HSE06 run on Si-I, defect pair of a carbon interstitial and a fluorine interstitial, charge 0, spin 1/2, about Cs symmetry, nucleus: Si with 1 F at 1.66 Å, 1 C at 1.79 Å and 2 Si at 2.31 Å, 1.79 Å from the atom with the most spin (remark: sensitive to the k-mesh; the isotropic part lacks core polarization) finished: eigenvalue of A(²⁹Si) closest to zero = 40.6 MHz, middle principal silicon-29 HFC value by magnitude = 41.5 MHz, ²⁹Si principal hyperfine coupling constant of largest magnitude = 42.3 MHz